Computed values

r2SCAN run on Pt13In9 intermetallic (space group C2/m) finished: magnetic moment per atom = 0.00 μ_B/atom
PBEsol run on LaCo2Ge2 (space group I4/mmm) finished: magnetic moment per atom = 0.00 μ_B/atom
r2SCAN run on Mn3GeH (space group Pm-3m) finished: magnetic moment per atom = 0.00 μ_B/atom
r2SCAN run on LiInGa (space group Cmcm) finished: magnetic moment per atom = 0.00 μ_B/atom
r2SCAN+rVV10 run on Sr3GaGeN2 (space group P21/m) finished: magnetic moment per atom = 0.00 μ_B/atom
r2SCAN run on PdCuBe2 (space group Fm-3m) finished: magnetic moment per atom = 0.00 μ_B/atom
r2SCAN run on Cs2TlAgF6 (cesium thallium silver fluoride) (space group Fm-3m) finished: magnetic moment per atom = 0.00 μ_B/atom
r2SCAN run on Sm3Ga5HfO14 (space group P1) (remark: 4f moments left out) finished: magnetic moment per atom = 0.00 μ_B/atom